r2SCAN run on K₃Na₂TiF₉ (space group #164) finished: K 3p electron count per atom (filled states) = 6.0, occupied K 3p band center relative to the valence band maximum = -10.81 eV, Ti 3d electron count per atom (filled states) = 1.8, occupied Ti 3d band center relative to the valence band maximum = -4.90 eV, F 2p electron count per atom (filled states) = 5.7, occupied F 2p band center relative to the valence band maximum = -2.72 eV
r2SCAN run on calcite CaCO₃ finished: pressure derivative of the band gap = 21.0 meV/GPa, theoretical volume deformation potential of the band gap aV = -1.66 eV, theoretical direct band gap deformation potential ∂Eg,dir/∂ln V = -0.76 eV, modulus of hydrostatic compression = 79.3 GPa [observed: bulk modulus 76.8 GPa (calcite, isotropic polycrystalline average)]
r2SCAN run on Hf2Zr2Ti3 (space group C2/m) finished: g(EF) = 1.10 per eV per atom
r2SCAN+U run on MnAsO₄ (space group #65) finished: electron effective mass for density of states calculations = 21 mₑ, Nc at room temperature = 2.4e+21 per cm³, energy distance to the next-lowest conduction band with the same spin orientation = 0.01 eV, hole effective mass mp* = 3.1 mₑ, hole DOS mass mdh = 9.3 mₑ, VB effective density of states at room temperature = 7.1e+20 per cm³
r2SCAN run on YNiRhGe₂ (space group #129) finished: (ρλ)_max (worst transport axis) = 45.9 ×10⁻¹⁶ Ω m²
r2SCAN+rVV10 run on Ac₂CdN₂Br₂ (space group #12) finished: E_hull = 12 meV per atom, cohesive energy = 4.63 eV/atom, theoretical density = 7.13 g/cc, E_form (SOC) = -1.543 eV/atom
r2SCAN run on Ba3WN4 (space group Pbca) finished: c-axis hole mass mh,c = 6.8 mₑ, hole effective mass along the a axis = 9.9 mₑ, mh* along b = 17 mₑ
r2SCAN+rVV10 run on Ag₂AsTeS₄ (space group #1) finished: average Bader volume per Ag atom = 20.8 Å^3, average Bader volume per As atom = 22.9 Å^3, average Bader volume per Te atom = 29.7 Å^3, average Bader volume per S atom = 26.1 Å^3